First-principles data

monoclinic Pt$_{2}$HfS$_{2}$Se$_{4}$ [No. 12] by rVV10 => frequency of the lowest Γ-point optical mode (negative values denote imaginary frequencies) -36.86 cm⁻¹